Calculated properties

Crystal	Space group	Method	Remark	Result
HfZrVN₃	P3m1	GGA-PBEsol	doubtful	volume 10.6 Å³ per atom
CuZnSSe	P3m1	GGA-PBEsol	-	density of states within about 0.2 eV of the Fermi level 0.480 states/eV per atom; mean Fermi velocity 3.905 10⁵ m/s
In₂B₂N₃P	P3m1	DFT-LDA	-	calculated band gap 0.00 eV
ZrNbSiGe	Pmm2	PET-OMat-S (machine-learned potential)	-	lowest optical phonon at the zone centre (negative if imaginary) 27.14 cm⁻¹